formula; symmetry; method; remark; mixing enthalpy with respect to Cmc21 Mg2SbAs3 and Cmc21 Mg2NbAs3 [meV/atom]
Mg4NbSbAs6; Cm, no. 8; r2SCAN; doubtful: the cell and its end members may not have kept one structure; 23.93